(2×1) Si(100) with H on every dimer atom, one each, etch step (*Si)2(*SiH)GeF + HF(g) → (*Si)(*SiH)GeF2 + *SiH (HF breaking the Ge-Si back bond; Ge in place of the reacting Si atom), 1.18 nm² supercell; transition-state theory on HSE06-D3(BJ)//r²SCAN+rVV10 (remark: r2SCAN+rVV10 missed its lab check on barriers); base-10 logarithm of the forward rate per unoccupied site in s⁻¹, from the gas at 1 Torr, 25 °C -21.4; base-10 logarithm of the forward rate per unoccupied site in s⁻¹, from the gas at 1 Torr, 250 °C -10.9; base-10 logarithm of the forward rate per unoccupied site in s⁻¹, from the gas at 1 Torr, 600 °C -5.2; base-10 logarithm of the forward rate constant in s⁻¹ at 25 °C, with the adsorbed state as the initial state -19.0; base-10 logarithm of the forward rate constant in s⁻¹ at 250 °C, with the adsorbed state as the initial state -5.4; base-10 logarithm of the forward rate constant in s⁻¹ at 600 °C, with the adsorbed state as the initial state 1.8
gas-phase dissociative ionization e⁻ + AlH(OEt) → AlH⁺ + OEt + 2 e⁻; PBE0-D3(BJ)//ωB97X-D3(BJ) (remark: not checked against measurements; a structure keeps a stray imaginary mode); reaction threshold energy from thermochemistry at 0 K 11.49 eV
SiH2Cl2 adsorbed on Co/Si-terminated CoSi(100) precovered with 20.5 Co per nm², 1.17 nm² cell; optB88-vdW//rev-vdW-DF2 (remark: the same calculation in rev-vdW-DF2 missed its lab check on clean surfaces; it may split as it lands; an adsorbed state may be short-lived; it binds differently on the clean surface); change in adsorption energy relative to the clean surface (positive = weaker binding) 0.88 eV
Ti(N(CH3)2)2Cl2 + AlI2 → Ti(N(CH3)2)2Cl + AlClI2 (all species adsorbed on γ-TiAl(110), Al termination); harmonic transition-state theory on optB88-vdW//rev-vdW-DF2 (remark: the same calculation in rev-vdW-DF2 missed its lab check on barriers; a lower minimum lies just before the saddle); log10 of the forward reaction rate per site in s⁻¹ at unit coverages and 200 °C 9.0; log10 of the forward reaction rate per site in s⁻¹ at unit coverages and 300 °C 9.8; log10 of the forward reaction rate per site in s⁻¹ at unit coverages and 400 °C 10.3
the gas-phase dissociative ionization e⁻ + ReO3Me → ReO2Me⁺ + O + 2 e⁻; B2GP-PLYP-D3(BJ)//ωB97X-D3(BJ) (remark: not checked against measurements); reaction threshold energy from thermochemistry at 0 K 15.51 eV
amorphous SiO2 with one OH group to six Si (modelled as Si36O75H6), one Kr atom, at one cell's bottleneck, centred 0.87 Å from the nearest atom of the undisturbed glass, closest contact Kr to H 2.74 Å; transition-state theory on r²SCAN+rVV10 (remark: not checked against measurements; the glass is a bond-switching model; uncertain by an order of magnitude or more; a real film may be far more permeable); log10 permeability coefficient (mol m⁻¹ s⁻¹ Pa⁻¹) for that cell at 200 °C, dilute gas -24.6; log10 permeability coefficient (mol m⁻¹ s⁻¹ Pa⁻¹) for that cell at 400 °C, dilute gas -21.4
transition state for the gas-phase silylation reaction SiHCl3 + Si2H6 → SiH3SiHCl2 + SiH3Cl, reaction path with 2S+1 = 1; ωB97X-D3(BJ); d(Si–Cl) of the breaking bond 2.34 Å; Si-Cl Mayer bond order (breaking bond) 0.64; breaking Si–Si bond length 2.49 Å; MBO of the breaking Si–Si bond 0.54; silicon–silicon separation in the developing bond 2.53 Å; MBO(Si–Si) for the bond being formed 0.54
intermediate species in the vapor-phase ligand exchange of IrCl(CO)3 with BH3 producing IrH(CO)3 and BH2Cl, spin multiplicity 1, containing both the breaking and the forming bonds; ωB97X-D3(BJ); B–Cl separation for the bond created by the reaction 1.87 Å; Mayer bond order (MBO) of the B–Cl bond created during the reaction 0.96
one strontium atom on an unsupported, defect-free monolayer of GaS; HSE06+rVV10 on r²SCAN+rVV10 geometries (remark: not checked against measurements; a trap on the path costs more to leave); E_b for penetration through the sheet, from the landing site 3.01 eV
niobium- and nitrogen-doped tetragonal ZrO2 (space group P42/nmc) with Nb on 6.25% of the cation sites and N on 3.12% of the anion sites, 0 GPa, Zr30Nb2O62N2 quasirandom supercell, single configuration; r²SCAN (remark: not checked against measurements); ⟨ε_∞⟩ 5.23
clean RuAl(110) surface, surface Ru atom (bonded to 6 Al and 4 Ru, and to N of the adsorbate; 0.3 Å above the adsorbate-free surface's top heavy atom) beside intact adsorbed NO, coverage = 1.00/nm2; RPBE ΔSCF on r²SCAN+rVV10 geometries (remark: its lab check passed, but had no case like this; its calibration, in a metal, may not carry over; at best metastable, as a reacted form is lower); Ru 3d5/2 binding energy (referenced to the Fermi level, calibrated to one measured line) 279.88 eV
the gas-phase dissociation WCl5(OH)⁺ → WCl5⁺ + OH; ωB97M-V//ωB97X-D3(BJ) (remark: not checked against measurements); reaction energy for dissociation at 0 K 1.61 eV
aqueous cleavage of the B-O bond of [B(OH)3-OH]⁻ by H2O2 (keeping its O-O bond), explicit solvation by 3 extra waters, 1 molar etchant, dissociative channel; LC-ωPBE-D3(BJ)/SMD//B3LYP-D4 (remark: this method missed its lab check); Gibbs free energy of the reactant complex relative to the separated reactants at 25 °C 7.8 kJ/mol; Gibbs energy of the first transition state relative to the separated reactants (B-O breaks and H transfer, 25 °C) 57.0 kJ/mol; intermediate-state free energy ΔG measured from the separate reactants at 25 °C (bond ruptured, nothing bound in its place) 16.9 kJ/mol; ΔG(separated reactants → transition state 2) for forming the B–O bond at 25 °C 43.0 kJ/mol; ΔG(separated reactants → product complex) at 25 °C 3.3 kJ/mol
bare monoclinic HfO2(-111) slab, one impact of a neutral 15 eV Ar atom, incident along the normal, aimed at a point 0.1 Å from the highest atom, which is O, on a line that passes 0.10 Å from O at the top and 1.82 Å from Hf 0.9 Å below the top, slab at 0 K; r²SCAN molecular dynamics (remark: one trajectory, not a mean); final KE of the retained atoms (t = 229 fs) 5.66 eV; potential energy change at the end of the simulation (229 fs) 6.79 eV; energy dissipated by the damping representing the surrounding solid by the end of the 229 fs run 1.56 eV
C-doped Σ5 (310)[001] symmetric tilt grain boundary in bcc Mo, interstitial solute, areal density 6.37 nm⁻²; r²SCAN (remark: the solute changed the boundary's structure); d_min(C-Mo) 2.23 Å; carbon solute charge by Bader partitioning -1.49 e; additional expansion perpendicular to the boundary plane vs. the clean boundary 0.17 Å
a-InGaZnO4 (low density, 5.53 g/cc), Zn atom (bonded to 4 O at 1.87 to 2.06 Å), defect-free, melt-quenched sample 1; r²SCAN with semicore states (remark: such values missed their lab check; a learned potential made the glass); ⁶⁷Zn quadrupolar coupling constant C_Q 22.5 MHz
gaseous BCl3⁺, doublet, cation of: boron trichloride; ωB97X-D3(BJ); shortest central atom–ligand distance d(B–Cl) 1.661 Å; longest center-to-ligand B–Cl distance 1.765 Å; minimum Cl-B-Cl angle 95 deg; maximum Cl-B-Cl angle 133 deg
Cu(111) with Zn in a quarter of its top layer; r²SCAN+rVV10 (remark: the added element's arrangement is assumed); work function Φ 4.82 eV
TiN(111) with a full monolayer of O at the next-layer N lattice sites and 1/3 ML H bonded to O, reaction C5H13O2Si* + H* → C3H8 + C2H6O2Si* at a full inhibitor layer of trimethoxy(propyl)silane (bound by Si(nPr)(OMe)3 + H* → SiC5H13O2* + CH4O; 1.8 per nm²), surface cell area 1.62 nm²; transition-state theory on optB88-vdW//r²SCAN+rVV10 (remark: r2SCAN+rVV10 missed its lab check on layers' densities and losses; a higher saddle may lie on the way); Arrhenius activation energy of the forward reaction at 250 °C 1.80 eV; lg(k_forward/s⁻¹) at 250 °C -4.0; log10 of the reverse rate constant in s⁻¹ at 250 °C 10.9
wurtzite gallium nitride, Ir(Ga) center, μ_tot(q = 0) = 2 μB, μ_tot(q = -1) = 3 μB; DD-r²SCAN; generalised configuration coordinate offset ΔQ between the 0 and -1 charge states 2.64 amu^½ Å; maximum atomic displacement between charge states 0 and -1 0.22 Å
V_O defect in amorphous In-Ga-Zn oxide, In/Ga/Zn = 2/1/2, sample #7, 161 atoms; HSE06 + transition-state theory with r²SCAN prefactors (remark: a learned potential made the glass; not checked against measurements; the highest saddle's energy is only estimated); common logarithm of the defect's diffusion coefficient in cm² s⁻¹, charge state +2, 100 °C -19.0; common logarithm of the defect's diffusion coefficient in cm² s⁻¹, charge state +2, 200 °C -15.1; common logarithm of the defect's diffusion coefficient in cm² s⁻¹, charge state +2, 300 °C -12.6; common logarithm of the defect's diffusion coefficient in cm² s⁻¹, charge state +2, 400 °C -10.9
(101) face of alpha-cristobalite SiO2 carrying 4.9 hydroxyls per square nanometre as single silanols, Cl atom (in AlCl; bonded to Al) of reacted AlCl (turned into AlClHO (with OH from the slab, on O and Si)), coverage = 0.61/nm2; PBEsol ΔSCF on r²SCAN+rVV10 geometries (remark: not checked against measurements; other products may be lower); core-level Cl 2p3/2 binding-energy shift (relative to Cl bonded to Al in gaseous aluminium monochloride) -0.81 eV
arsenic selenide (C2/m), Ni(i) center; r²SCAN+rVV10 with HSE06 band edges (remark: a lower state may be missing; a further charge may be stable; a charge may not be stable; this method missed its lab check); highest thermodynamically stable charge state 2 e
homoepitaxial W adatom on W(100); r²SCAN+rVV10 (remark: probably depends on the cell's size; the slab's magnetism may be an artefact); nearest W neighbor distance at the minimum-energy binding site 2.55 Å; adatom z coordinate at its ground-state site, with the clean surface's topmost atom at z = 0 1.42 Å; Bader charge q in the most favorable site -0.41 e; absolute Hirshfeld spin moment of the adatom at its most stable site 0.01 μ_B
HZO (Pc), N(O) center, polar orthorhombic, layer-by-layer Hf/Zr ordering on (001), defect charge +2, total spin 1/2, O site (nearest neighbors: 2 Hf + 1 Zr, avg. 2.11 Å), defect point group ≈ C1; HSE; total spin population on the Hf atoms 0.01 electrons; total spin population on the N atoms 0.76 electrons; total spin population on the O atoms 0.23 electrons; total spin population on the Zr atoms 0.00 electrons
dication [AlCl(H2O)5]²⁺ in water, octahedral, spin multiplicity 1; B3LYP-D4/C-PCM with no outer waters; d(O–H) of the most positively charged hydrogen 0.973 Å; ZPE 337.8 kJ/mol; coordination number of Al 6
iridium oxide (P4_2/mnm), at the r2SCAN equilibrium geometry; r²SCAN + SOC; Sharvin conductance per unit area through the (001) plane 0.438 ×10¹⁵ S/m²; Sharvin conductance per unit area through the (100) plane 0.544 ×10¹⁵ S/m²; Sharvin conductance per unit area through the (110) plane 0.540 ×10¹⁵ S/m²; Sharvin conductance per unit area through the (101) plane 0.485 ×10¹⁵ S/m²; Sharvin conductance per unit area through the (111) plane 0.512 ×10¹⁵ S/m²
wurtzite Al0.75Sc0.25N doped with Mg on 6.25% of cation sites and charge-compensated by vacancies on 2.08% of the N sites, zero stress, one Al33Sc12Mg3N47 SQS supercell, best unconstrained minimum-energy path found for switching 48 f.u.; HSE06 on r²SCAN+rVV10 geometries (remark: not checked against measurements); polarization reversal barrier 63.5 meV per formula unit
wurtzite ZnO doped with 50% Mg on the cation sites, with the dopants aligned in continuous columns along the c axis, supercell of Zn24Mg24O48, σ_ij = 0 for all components; r²SCAN+rVV10 (remark: not checked against measurements); lattice parameter a 3.247 Å; cell length c 5.133 Å
non-crystalline Ga-Zn oxide of metal composition Ga:Zn = 5:1, O atom (bonded to 3 Ga; 3.00 Å from the defect) at interstitial H (charge -1; as a hydroxyl; nearest metals Ga at 2.4 Å, Ga at 2.6 Å, Ga at 2.6 Å, Ga at 2.8 Å and Zn at 2.8 Å); r²SCAN (remark: such values missed their lab check; a learned potential made the glass; it may ionize in a larger cell; metals trap two of the electrons, and in HSE06 such forms are almost never as stable as charge +1; includes a lasting rearrangement of the glass); ¹⁷O quadrupolar coupling constant C_Q 4.93 MHz; EFG asymmetry parameter η 0.88
gaseous CF3, name: trifluoromethyl radical; ωB97M-V//ωB97X-D3(BJ); change in cation energy upon geometry optimization from the neutral structure -2.11 eV; E(anion//anion) − E(anion//neutral) -1.20 eV
third transition state in the aqueous cleavage of the Si-O bond of Si(OSiH3)F2-OSiH3 (a cluster model of SiO2) by HF with HCl, 3 further explicit waters, etchant at 1 mol/L, its parts already together, associative path; at this point: Si-O breaks; B3LYP-D4/C-PCM; interatomic distance r(Si-O) for the bond to the departing group 2.241 Å; magnitude of the imaginary vibrational frequency 155 cm-1